Simulation summary

Q: What does HSE06+D3 give for Lu2CCl2 (#166)?
A: The enthalpy of formation is -1.79 eV per atom.

Q: What does r²SCAN give for Cu2Au5In (#139)?
A: The enthalpy of formation is -0.06 eV per atom.

Q: What does r²SCAN give for Pd8Ga2Te (C2/m)?
A: The enthalpy of formation is -0.45 eV per atom.

Task: estimate the r²SCAN+rVV10 result for BaAgBi (#194).
Answer: enthalpy of formation -0.79 eV per atom

Task: estimate the r²SCAN+rVV10 result for LiSnN (P63mc).
Answer: enthalpy of formation -0.30 eV per atom

Q: What does r²SCAN give for Ce2Mo2C3 (#12)?
A: The enthalpy of formation is -0.36 eV per atom.

Task: estimate the r²SCAN result for BaYMg17 (R3m).
Answer: enthalpy of formation -0.04 eV per atom

Q: What does r²SCAN give for ScTe5 (#63)?
A: The enthalpy of formation is -0.55 eV per atom.

Task: estimate the r²SCAN result for AgTi15N8 (#44).
Answer: enthalpy of formation -1.28 eV per atom

Q: What does r²SCAN give for K6Ti2O7 (#14)?
A: The enthalpy of formation is -2.42 eV per atom.

Task: estimate the r²SCAN+rVV10 result for LiMnI3 (#12).
Answer: enthalpy of formation -0.98 eV per atom

Q: What does r²SCAN+U give for Na2CeMnO4 (#119)?
A: The enthalpy of formation is -2.54 eV per atom.

Task: estimate the r²SCAN result for Na3InS3 (#15).
Answer: enthalpy of formation -1.19 eV per atom

Q: What does r²SCAN+rVV10 give for Li6ZnO4 (#137)?
A: The enthalpy of formation is -1.96 eV per atom.

Q: What does r²SCAN+D4 give for Bi4SiSe7 (#164)?
A: The enthalpy of formation is -0.33 eV per atom.

Task: estimate the r²SCAN+rVV10 result for UHf4C5 (#166).
Answer: enthalpy of formation -0.94 eV per atom